crystal; case; functional; remark; result
gaseous P(OH)(OiPr)2⁺; doublet, cation of: hydroxydiisopropoxyphosphine; ωB97X-D3(BJ); -; "Hirshfeld charge on the P atom 0.57 e; Hirshfeld charge on the hydroxo ligand 0.07 e; Hirshfeld charge on each isopropoxo ligand 0.18 e; Hirshfeld spin population on the P atom 0.58; Hirshfeld spin population on the hydroxo ligand 0.12; Hirshfeld spin population on each isopropoxo ligand 0.15"
amorphous NbN with one Nb atom replaced by Ge; site-averaged; r²SCAN; "not checked against measurements; a learned potential made the glass; some hops differ from the host atom's; some hops don't start from their lowest state; sites were chosen for an easy hop of the host's atom"; binding energy to a neighbouring Nb vacancy (positive if they attract) -0.32 eV
Si0.5Ge0.5(100)-(2×1) with one H on each dimer atom, then O added at 3.3 per nm²; recoil ejection of SiH from the surface, 15.58 eV kick of the SiH group as a whole away from the surface along its normal, attached through 1 Si-Ge and 2 Si-O bonds, Si 1.36 Å below the topmost atom, 1.22 nm² cell at 0 K, one trajectory; r2SCAN molecular dynamics; -; "gain in potential energy (at 5.35 fs) 2.07 eV; gain in potential energy (at 11.46 fs) 5.53 eV; gain in potential energy (at 17.97 fs) 7.64 eV; gain in potential energy (at 26.84 fs) 8.66 eV; gain in potential energy (at 37.93 fs) 10.11 eV; gain in potential energy (at 49.78 fs) 10.66 eV"
product complex for the gas-phase abstraction reaction In(CH3)3 + NH2 → In(CH2)(CH3)2 + NH3; in the doublet electronic state; PBE0-D3(BJ)//ωB97X-D3(BJ); not checked against measurements; enthalpy at 298 K relative to the separated reactants -86.3 kJ/mol